Calculated properties

Within DFT (PBEsol), HfSc$_2$MgO$_6$ (space group R-3, rhombohedral) is found to have a θ$_D$ from elastic constants of 534.2 K.
Sr2LuSbO6 (space group C2/m) was studied in DFT (PBEsol), where its θ$_D$ from elastic constants equals 449.4 K.
AlMo$_4$W$_2$Ti (space group R-3m, rhombohedral) (R-3m configuration, 50% heteroatomic pairs) was studied in PET-OMat-S (machine-learned potential), where its θ$_D$ from elastic constants equals 328.6 K.
niobium diboride (space group P6/mmm, hexagonal) (with the lattice vectors of WB$_2$) was studied in DFT (PBEsol), where its θ$_D$ from elastic constants equals 915.9 K. In the lab, unstrained NbB2 (P6/mmm) shows a Debye temperature of 617 K (calorimetric, low temperature, acoustic modes only convention, low-temperature heat capacity).
Within DFT (PBEsol), In$_2$Ru$_3$B$_2$ (space group Cmmm, orthorhombic) is found to have a θ$_D$ from elastic constants of 368.4 K.
Pt$_3$Mo (space group Pmmn, orthorhombic) was studied in DFT (PBEsol), where its θ$_D$ from elastic constants equals 329.6 K.
Within PET-OMAD-S (machine-learned potential), B$_4$N$_3$P (space group Amm2, orthorhombic) is found to have a θ$_D$ from elastic constants of 1371 K.
InCr$_2$TaB$_4$ (space group Pmmm, orthorhombic) was studied in DFT (PBEsol), where its θ$_D$ from elastic constants equals 536.5 K.